First-principles data

At the DFT-r2SCAN level, the (101) surface of rutile VO2 (space group P42/mnm) (ending in O over V) shows an E_surf of 0.94 J m-2. According to DFT-r2SCAN, a (010)-oriented surface of monoclinic terbium aluminum silicide (Tb2Al3Si2) (space group C2/m, no. 12) (top layer Tb2Al3Si2, then Tb2Al3Si2) has an E_surf of 1.34 J m-2. At the DFT-r2SCAN level, the (001) surface of CuNiF5 (space group P-1) (ending in half a plane of NiF over F) shows an E_surf of 0.89 J m-2. According to r2SCAN+rVV10, the (123) surface of Na4Ge2Se5 (space group P-1) (ending in 0.5 Se (out of Na4Se5) over Ge, Na4Se4.5 (out of Na4Se5) and Ge) has an E_surf of 0.47 J m-2.